First-principles data

CaCu2O3 (space group Cmmm) by r2SCAN+rVV10 => DOS within ~0.2 eV of EF 0.325 states/eV per atom
Ti3Mo3Al2 (space group Pmm2) by DFT (r2SCAN) => DOS within ~0.2 eV of EF 1.277 states/eV per atom
TaRuCoCu (space group F-43m) by HISS => DOS within ~0.2 eV of EF 0.541 states/eV per atom, Fermi velocity averaged over the Fermi surface 4.729 10⁵ m/s
BaAs2 (space group P2_1/m) by LDA (VWN) => DOS within ~0.2 eV of EF 0.173 states/eV per atom
dizirconium carbide (space group P-3m1), with the lattice vectors of Ta2C by DFT (LDA) => DOS within ~0.2 eV of EF 0.731 states/eV per atom, Fermi velocity averaged over the Fermi surface 3.462 10⁵ m/s
Pd2Ag2Al (space group I4/mmm) by LDA (VWN) => DOS within ~0.2 eV of EF 0.273 states/eV per atom
WNb (space group Fd-3m), with the lattice vectors of TaNb by DFT (PBEsol) => DOS within ~0.2 eV of EF 0.764 states/eV per atom, Fermi velocity averaged over the Fermi surface 6.372 10⁵ m/s, polarization-averaged intraband plasma energy 7.565 eV, product of resistivity and electron mean free path, averaged over directions 7.024 10⁻¹⁶ Ω m²
La2AgIn3 (space group P3m1) by r2SCAN+SOC => DOS within ~0.2 eV of EF 0.162 states/eV per atom
HfZrCo2Zn (space group Imm2), under uniaxial strain of +2.25% in the [010] direction by HSE12s => DOS within ~0.2 eV of EF 0.586 states/eV per atom, E_strain 4.729 meV/atom, σ_uniaxial (tensile > 0) 4.288 GPa
HfPd5 (space group Cmmm) by hybrid DFT (HSE06) => DOS within ~0.2 eV of EF 0.200 states/eV per atom
half-Heusler CuMgBi by DFT (LDA) => DOS within ~0.2 eV of EF 0.196 states/eV per atom, Fermi velocity averaged over the Fermi surface 7.962 10⁵ m/s
Pt3Cu (space group I4/mmm) by DFT (r2SCAN) => DOS within ~0.2 eV of EF 1.199 states/eV per atom, polarization-averaged intraband plasma energy 5.037 eV, Drude plasma frequency for light polarized in the basal plane 5.298 eV, Drude ħω_p (c-axis component) 4.469 eV, product of resistivity and electron mean free path, averaged over directions 7.664 10⁻¹⁶ Ω m², (ρλ)_ab 6.930 10⁻¹⁶ Ω m²
CaNi2P2 (space group I4/mmm) by r2SCAN+rVV10 => DOS within ~0.2 eV of EF 0.422 states/eV per atom
PtCdAgZn (space group P4mm), with the lattice vectors of PtAuAgZn by WC => DOS within ~0.2 eV of EF 0.305 states/eV per atom
YPdRhGe2 (space group I-4m2) by DFT (PBEsol) => DOS within ~0.2 eV of EF 0.656 states/eV per atom, arithmetic mean of the Voigt and Reuss shear moduli 48.35 GPa, Young's modulus (Voigt–Reuss–Hill average) 129.7 GPa, elastic stiffness coefficient c11 183.0 GPa, elastic stiffness coefficient c12 84.76 GPa, elastic stiffness coefficient c13 124.3 GPa
YPdAl2 (space group Cmcm) by hybrid DFT (HSE06) => DOS within ~0.2 eV of EF 0.363 states/eV per atom
BaCaLa2Au (space group P4/mmm) by LAK => DOS within ~0.2 eV of EF 1.215 states/eV per atom
ZrPd2In (space group Fm-3m) by hybrid DFT (HSE06) => DOS within ~0.2 eV of EF 0.517 states/eV per atom, Fermi velocity averaged over the Fermi surface 5.392 10⁵ m/s
AgCu5 (space group R32), on the lattice of RhCu5 by HSE12s+SOC => DOS within ~0.2 eV of EF 0.229 states/eV per atom
Al3C (space group R-3m) by DFT (r2SCAN) => DOS within ~0.2 eV of EF 0.228 states/eV per atom, Fermi velocity averaged over the Fermi surface 9.173 10⁵ m/s, polarization-averaged intraband plasma energy 6.904 eV, Drude plasma frequency for light polarized in the basal plane 7.543 eV, Drude ħω_p (c-axis component) 5.402 eV, product of resistivity and electron mean free path, averaged over directions 11.17 10⁻¹⁶ Ω m²
MgPt3Ag2 (space group P-3m1) by MS0 => DOS within ~0.2 eV of EF 0.345 states/eV per atom
CaLa2AuAl3Ge2 (space group Amm2) by r2SCAN+SOC => DOS within ~0.2 eV of EF 0.420 states/eV per atom
Y3Fe2Zn (space group P4/mmm) by PBEsol+SOC => DOS within ~0.2 eV of EF 1.204 states/eV per atom, maximum local spin moment 2.310 μB, largest absolute orbital contribution to an atom's magnetic moment 0.080 μB
IrAgCu3 (space group Cm), ε_biax = +2.4% in the (001) plane by hybrid DFT (HSE06) => DOS within ~0.2 eV of EF 0.402 states/eV per atom, E_strain 14.88 meV/atom, mean in-plane normal stress in the tension-positive convention 6.798 GPa